r²SCAN+U gives PuK2Br6 (C2/m, monoclinic) a calculated band gap of 1.36 eV.
r²SCAN+rVV10 gives UNa2GeSe4 (P2/m, monoclinic) a calculated band gap of 0.58 eV.
DFT-HSE06 gives LaBaCsCl6 (P-31c, trigonal) a calculated band gap of 6.76 eV.
DFT-HSE06 predicts that InBa2AsS5 (Cmc2_1, orthorhombic) has a calculated band gap of 1.97 eV.
DFT-HSE06 gives C6H12CuN2O8 (Fdd2) a calculated band gap of 4.46 eV.
DFT-HSE06 gives Hg2CaCs3Cl9 (P-3m1, trigonal) a calculated band gap of 2.46 eV.
DFT-HSE06 predicts that Cd2RhF8 (C2/m) has a calculated band gap of 2.27 eV.
DFT-r2SCAN predicts that Co5Nb4Sb5 (I-4, tetragonal) has a calculated band gap of 1.18 eV.
DFT-r2SCAN gives SnPt6Ni5 (Immm, orthorhombic) a calculated band gap of 0.00 eV.
DFT-HSE06 predicts that BeCdO2 (I-42d, tetragonal) has a calculated band gap of 2.91 eV.
DFT-HSE06 gives GaLaTe2 (P2_1/m, monoclinic) a calculated band gap of 1.52 eV.
DFT-HSE06 predicts that BiAu2Na4P (Amm2, orthorhombic) has a calculated band gap of 0.73 eV.
DFT-HSE06 gives Lu2CsF7 (Cmmm, orthorhombic) a calculated band gap of 8.77 eV.
DFT-r2SCAN gives InAu3Mg5 (P6_3/mcm, hexagonal) a calculated band gap of 0.00 eV.
GW (G0W0@r²SCAN) gives AgHoTe2 (P-42_1m, tetragonal) (remark: 4f levels left out) a calculated band gap of 1.66 eV.
DFT-HSE06 gives Ni5La2Si4 (Fmmm, orthorhombic) a calculated band gap of 0.00 eV.
DFT-HSE06 predicts that Pb4SeBr6 (Imm2, orthorhombic) has a calculated band gap of 2.73 eV. Experiment gives Pb4SeBr6 (Imm2) an optical gap of 1.6 eV (single crystal, 298 K, approximate value, reflectance).
r²SCAN+rVV10 predicts that BeLaRbSe3 (Cmcm, orthorhombic) has a calculated band gap of 2.66 eV.
DFT-r2SCAN gives In2ZnCoLa6 (R-3, rhombohedral) a calculated band gap of 0.00 eV.
DFT-r2SCAN gives MgPdSn2 (Cmcm) a calculated band gap of 0.00 eV.
DFT-HSE06 predicts that C18H13FO2 (P2_1, monoclinic) has a calculated band gap of 2.84 eV.
GW (G0W0@r²SCAN) gives BeZn3Te4 (P-43m, cubic) a calculated band gap of 3.16 eV.
DFT-HSE06 predicts that TcNa2K3O6 (C2/m, monoclinic) has a calculated band gap of 2.71 eV.
r²SCAN+U gives LiFeWO4Cl (P21/m) a calculated band gap of 2.95 eV.